HfO2 (space group Pca21), interstitial Be, in the lowest form on its migration path | r²SCAN (remark: not checked against measurements) | lowest principal value of the elastic dipole (positive if it expands the crystal) (charge +2, Fermi level at the valence band top): -3.9 eV | middle principal value of the elastic dipole (positive if it expands the crystal) (charge +2, Fermi level at the valence band top): 6.3 eV | highest principal value of the elastic dipole (positive if it expands the crystal) (charge +2, Fermi level at the valence band top): 14.6 eV
monoclinic Ga2O3, F_{O}-H_{i} complex, most favourable atomic arrangement for each defect charge | DD-r²SCAN (remark: not checked against measurements) | lowest principal value of the elastic dipole (positive if it expands the crystal) (charge 0): 3.6 eV | middle principal value of the elastic dipole (positive if it expands the crystal) (charge 0): 8.6 eV | highest principal value of the elastic dipole (positive if it expands the crystal) (charge 0): 13.1 eV
Si, B_{Si}-Cr_{i} complex, most favourable atomic arrangement for each defect charge | r²SCAN | lowest principal value of the elastic dipole (positive if it expands the crystal) (charge +1, Fermi level at the valence band top): -8.5 eV | middle principal value of the elastic dipole (positive if it expands the crystal) (charge +1, Fermi level at the valence band top): -5.0 eV | highest principal value of the elastic dipole (positive if it expands the crystal) (charge +1, Fermi level at the valence band top): -3.4 eV
rock-salt ZrN (space group Fm-3m), P on N's site next to a vacancy of N, in the lowest form on its migration path | r²SCAN (remark: not checked against measurements) | lowest principal value of the elastic dipole (positive if it expands the crystal): 17.4 eV | middle principal value of the elastic dipole (positive if it expands the crystal): 21.1 eV | highest principal value of the elastic dipole (positive if it expands the crystal): 21.1 eV
zinc-blende SiGe, Zn_{Si} center, chemically ordered alloy, most stable configuration at every charge state | DD-r²SCAN (remark: not checked against measurements) | lowest principal value of the elastic dipole (positive if it expands the crystal) (charge 0): -0.9 eV | middle principal value of the elastic dipole (positive if it expands the crystal) (charge 0): -0.9 eV | highest principal value of the elastic dipole (positive if it expands the crystal) (charge 0): 6.9 eV
GaAs, N_{As}-H_{i} complex, most favourable atomic arrangement for each defect charge | r²SCAN | lowest principal value of the elastic dipole (positive if it expands the crystal) (charge 0): -9.4 eV | middle principal value of the elastic dipole (positive if it expands the crystal) (charge 0): -9.4 eV | highest principal value of the elastic dipole (positive if it expands the crystal) (charge 0): 4.1 eV
β-Si3N4, C_{i} center, most favourable atomic arrangement for each defect charge | DD-r²SCAN (remark: the supercell may bias an open shell's anisotropy; not checked against measurements) | lowest principal value of the elastic dipole (positive if it expands the crystal) (charge -1, Fermi level at the valence band top): 1.7 eV | middle principal value of the elastic dipole (positive if it expands the crystal) (charge -1, Fermi level at the valence band top): 7.8 eV | highest principal value of the elastic dipole (positive if it expands the crystal) (charge -1, Fermi level at the valence band top): 14.6 eV
alpha-quartz SiO2, N_{O}-H_{i} complex, most favourable atomic arrangement for each defect charge | r²SCAN (remark: the supercell may bias an open shell's anisotropy; not checked against measurements) | lowest principal value of the elastic dipole (positive if it expands the crystal) (charge +1, Fermi level at the valence band top): -0.9 eV | middle principal value of the elastic dipole (positive if it expands the crystal) (charge +1, Fermi level at the valence band top): 0.1 eV | highest principal value of the elastic dipole (positive if it expands the crystal) (charge +1, Fermi level at the valence band top): 2.3 eV
diamond (C), As_{C}-O_{C} complex, most favourable atomic arrangement for each defect charge | HSE | lowest principal value of the elastic dipole (positive if it expands the crystal) (charge +1, Fermi level at the valence band top): 8.3 eV | middle principal value of the elastic dipole (positive if it expands the crystal) (charge +1, Fermi level at the valence band top): 33.8 eV | highest principal value of the elastic dipole (positive if it expands the crystal) (charge +1, Fermi level at the valence band top): 65.3 eV
Mo (space group Im-3m), W on Mo's site next to a vacancy of Mo, in the lowest form on its migration path | GGA-PBEsol (remark: a rival form or path lies close; this method missed its lab check) | lowest principal value of the elastic dipole (positive if it expands the crystal): -9.4 eV | middle principal value of the elastic dipole (positive if it expands the crystal): -9.4 eV | highest principal value of the elastic dipole (positive if it expands the crystal): -9.3 eV
AlN, O_{N} center, most favourable atomic arrangement for each defect charge | DD-r²SCAN (remark: not checked against measurements) | lowest principal value of the elastic dipole (positive if it expands the crystal) (charge -1, Fermi level at the valence band top): 1.9 eV | middle principal value of the elastic dipole (positive if it expands the crystal) (charge -1, Fermi level at the valence band top): 6.6 eV | highest principal value of the elastic dipole (positive if it expands the crystal) (charge -1, Fermi level at the valence band top): 13.1 eV
InGaZnO4 (space group P2/m), Li_{Zn}-Si_{Ga} complex, no cation disorder, lowest-energy defect geometry at each charge | HSE (remark: the supercell may bias an open shell's anisotropy; not checked against measurements) | lowest principal value of the elastic dipole (positive if it expands the crystal) (charge +1, Fermi level at the valence band top): -10.1 eV | middle principal value of the elastic dipole (positive if it expands the crystal) (charge +1, Fermi level at the valence band top): -3.6 eV | highest principal value of the elastic dipole (positive if it expands the crystal) (charge +1, Fermi level at the valence band top): 4.6 eV